Calculated properties

According to r²SCAN, cubic La₄Ag₈MgIn₃ [Pm3̄m, cubic] (remark: doubtful: the cell and its end members may not have kept one structure) has an alloy formation enthalpy from the Fm3̄m parent compounds LaAg₂In and LaAg₂Mg of 3.329 meV/atom.